Simulation summary

Compound & Space group & System & Method & Remark & Result \\
\hline
ditantalum silicide (Ta$_2$Si) & I4/mcm, #140 & -2.4% equibiaxial strain in (110) & PET-OMAD-S (machine-learned potential) & - & energy relative to the unstrained cell 21.86 meV/atom; mean in-plane stress, positive in tension -9.708 GPa \\
L12 AgPt$_3$ & Pm-3m, #221 & +2.4% equibiaxial strain in (001) & vdW-DF3-opt2 & doubtful & energy relative to the unstrained cell 9.057 meV/atom \\
B1 barium monoxide & - & -1.2% equibiaxial strain in (001) & SevenNet-l3i5 (machine-learned potential) & - & energy relative to the unstrained cell 2.656 meV/atom; mean in-plane stress, positive in tension -1.652 GPa \\
Ca$_4$SSe$_3$ & Cmmm, #65 & -3.6% equibiaxial strain in (001) & PET-OMAD-S (machine-learned potential) & - & energy relative to the unstrained cell 23.13 meV/atom; mean in-plane stress, positive in tension -4.445 GPa \\
2H-CuO$_2$Y & P6$_3$/mmc, #194 & -0.8% equibiaxial strain in (10-10) & WC & - & energy relative to the unstrained cell 1.571 meV/atom; mean in-plane stress, positive in tension -2.083 GPa \\
Rb2BiSbO4 & C2 & -3% uniaxial strain along [100] & optPBE-vdW & - & energy relative to the unstrained cell 2.292 meV/atom; uniaxial stress, positive in tension -1.077 GPa \\
α-quartz silicon dioxide & - & under +6.75% shear between [1-100] and [0001] & r2SCAN meta-GGA & - & energy relative to the unstrained cell 11.30 meV/atom; shear stress 4.355 GPa \\
ClSbSr$_4$Te$_2$ & I4/mmm, #139 & +1.2% equibiaxial strain in (100) & SevenNet-0+D3(BJ) (machine-learned potential) & - & energy relative to the unstrained cell 2.254 meV/atom; mean in-plane stress, positive in tension 0.827 GPa \\
CsKAg2O4 & C2 & -1% biaxial strain in the (001) plane & DFT (PBEsol) & - & energy relative to the unstrained cell 0.547 meV/atom; mean in-plane stress, positive in tension -0.397 GPa \\
RbSrCO3F & P-6m2 & +2% biaxial strain in the (10-10) plane, other dimensions held & DFT (PBEsol) & - & energy relative to the unstrained cell 4.381 meV/atom; mean in-plane stress, positive in tension 2.022 GPa \\
AgTeTl & Pnma, #62 & -0.8% equibiaxial strain in (001) & r²SCAN+rVV10 & - & energy relative to the unstrained cell 0.318 meV/atom; mean in-plane stress, positive in tension -0.235 GPa \\
Ba$_3$NiO$_4$ & R-3c, #167 & uniaxially strained by +2.4% along [11-20] & rigid-ion Morse (force field) & - & energy relative to the unstrained cell 2.745 meV/atom; uniaxial stress, positive in tension 1.877 GPa \\
BrLaO$_2$Pb & I4mm, #107 & (001)-plane biaxial strain: +2%, cell clamped out of plane & MACE-MPA-0 (machine-learned potential) & - & energy relative to the unstrained cell 7.176 meV/atom; mean in-plane stress, positive in tension 2.435 GPa \\
Ga$_2$SiTe & I-42d, #122 & uniaxially strained by -2% along [001] & r2SCAN meta-GGA & - & energy relative to the unstrained cell 2.219 meV/atom; uniaxial stress, positive in tension -1.354 GPa \\
Ag$_2$CsKS$_4$Zr & P2, #3 & (010)-plane biaxial strain: +2.4%, cell clamped out of plane & DFT (PBEsol) & - & energy relative to the unstrained cell 5.712 meV/atom; mean in-plane stress, positive in tension 1.326 GPa \\
AlCdSbSe & R3m, #160 & -3% equibiaxial strain in (0001) & MACE-MPA-0+D3(BJ) (machine-learned potential) & - & energy relative to the unstrained cell 14.65 meV/atom; mean in-plane stress, positive in tension -2.843 GPa \\
2H-WTe2 & P63/mmc & -1.6% uniaxial strain along [0001] & vdW-DF-cx & - & energy relative to the unstrained cell 1.120 meV/atom; uniaxial stress, positive in tension -1.094 GPa \\
AlLaTe$_2$ & Pm, #6 & uniaxial strain ∥ [001]: -3.6%, transverse dimensions constant & r2SCAN meta-GGA & - & energy relative to the unstrained cell 14.07 meV/atom; uniaxial stress, positive in tension -4.435 GPa \\
magnesium metavanadate (MgV$_2$O$_6$) & C2/m, #12 & uniaxially strained by -3.6% along [100] & r2SCAN meta-GGA & doubtful: a label or description may not fit the structure that was computed & energy relative to the unstrained cell 1.675 meV/atom; uniaxial stress, positive in tension -1.536 GPa \\
MgCdS2 & P-4m2 & -1.2% biaxial strain in the (001) plane & TPSS & - & energy relative to the unstrained cell 1.061 meV/atom; mean in-plane stress, positive in tension -0.585 GPa \\
NNi$_2$Si$_2$Sr & I4/mmm, #139 & uniaxially strained by +1% along [100] & MACE-MPA-0 (machine-learned potential) & - & energy relative to the unstrained cell 0.502 meV/atom; uniaxial stress, positive in tension 1.083 GPa \\
HfFe5 & F-43m & +3.6% uniaxial strain along [110] & PET-OMat-S (machine-learned potential) & - & energy relative to the unstrained cell 9.058 meV/atom; uniaxial stress, positive in tension 6.200 GPa \\
YScAl2N4 & C2/m & +2.4% biaxial strain in the (010) plane, other dimensions held & MACE-MPA-0+D3(BJ) (machine-learned potential) & - & energy relative to the unstrained cell 18.01 meV/atom; mean in-plane stress, positive in tension 10.56 GPa \\
Bi$_4$Rh$_4$SSe$_3$ & R3, #146 & uniaxially strained by -0.8% along [11-20] & PET-OMAD-S (machine-learned potential) & - & energy relative to the unstrained cell 0.512 meV/atom; uniaxial stress, positive in tension -1.058 GPa \\